DFT results

| compound | space group | system | functional | remark | result |
|---|---|---|---|---|---|
| rutile-phase TiO2 containing 1 Ga and 1 V in place of Ti atoms per 8 formula units | - | lowest-energy configuration found, relaxed to zero stress, space group P1, parent rutile axes with a ≤ b | PBEsol | not checked against measurements; the cell is polar, so this may be a frozen ferroelectric's response; undoped rutile TiO2 comes out much too soft; includes local shifts around the defects | ionic polarization P_ion (nominal charges) 13.9 μC/cm² |
| gas-phase ion-pair formation e⁻ + CdMe2 → CdMe⁺ + CH3⁻ + e⁻ | - | - | r2SCAN-D4//ωB97X-D3(BJ) | not checked against measurements | Eth (thermochemical, 0 K) 9.71 eV |
| COS adsorbed at the bare (101) facet of anatase-phase TiO2 | - | molecular adsorbate, areal density 0.86 nm⁻² | r2SCAN+rVV10 | not checked against measurements | E_slab+ads − E_slab − E_ads,free -0.50 eV |
| AlN(10-10) slab with a single H adsorbed on every top-layer N and a single NH2 on every top-layer Al | - | band of the antisymmetric N-H stretch of weakly hydrogen-bonded NH2 bonded to Al (3 modes per cell) at the reacting site after the step N-H* + HfCl4 → N-HfCl3* + HCl, simulation cell of 0.9 nm² | r2SCAN+rVV10 | noisy force constants; the product may have lower forms | Cartesian spring constant between the bonded atoms along the internuclear axis 41.1 eV/Å² |
| amorphous mixed oxide of indium, gallium and zinc in the atomic proportions 2:1:2 | - | O atom (bonded to 1 In and 3 Zn; 3.83 Å from the defect) at interstitial H (charge -1; as H on metal; nearest metals In at 1.8 Å, Zn at 1.8 Å, In at 3.0 Å, Zn at 3.1 Å and Zn at 3.2 Å) | r²SCAN | such values missed their lab check; a learned potential made the glass; usually not the lowest form at this charge; the sign means little, as η is near 1 | ¹⁷O quadrupole coupling C_Q (eQV_zz/h) -3.36 MHz; EFG tensor asymmetry 0.96 |
| InGaZnO4 quenched into the amorphous state at 270 K ps⁻¹ | - | In atom (bonded to 5 O at 2.03 to 2.24 Å), defect-free, melt-quenched sample 8 | r2SCAN with semicore states | such values missed their lab check, which had only other elements; a learned potential made the glass | ¹¹⁵In nuclear quadrupole coupling constant (C_Q) -327 MHz |
| 3C-silicon carbide | F-43m | P-B pair (PSi–BC), energetically preferred configuration in each charge state | DD-r2SCAN | not checked against measurements | V_rel (q = 0) 2.5 Å3; dE_f/dε for biaxial strain in the (001) plane, tension positive, q = 0 -49 meV/%; dE_f/dε for uniaxial stress ∥ [110] (ε > 0 in tension, q = 0, min. over orientations) -27 meV/%; rate of change of the formation energy with uniaxial-stress tensile strain along [110], q = 0, highest value over orientations -25 meV/% |
| aqueous [Ru(NH3)4(H2O)2]³⁺ | - | octahedral, doublet | ωB97M-V/SMD//B3LYP-D4 with no outer waters | - | lowest Wiberg bond order from Ru to ammonia 0.40; highest Wiberg bond order from Ru to ammonia 0.49; lowest Wiberg index between ruthenium and an aqua ligand 0.33; max. WBI(Ru–OH2) 0.34 |